## a Si dangling bond (backed by two Si and one O) near the interface of HfSiO4 on Si(001), 0.7 Å into the Si from interface 1, the upper (001) face of Si against HfSiO4, total charge -1, reaction: Si-H → H in one of that atom's back bonds
HISS results
remark: one path at one site in one model; the end is hardly a minimum; a carrier stays in the bands, so the reacting atoms have another charge; the same calculation in HSE06 missed its lab check
energy of the transition state relative to the final state: 0.07 eV
reaction energy (negative = exothermic): 2.15 eV

## an O vacancy near the interface of amorphous SiO2 on β-Ga2O3(-201), 5.1 Å into the amorphous SiO2 from interface 1, total charge 0, reaction: Si-Si + H2 → Si-H + H-Si
HISS results
remark: one path at one site in one model; not checked against measurements
energy of the transition state relative to the final state: 2.88 eV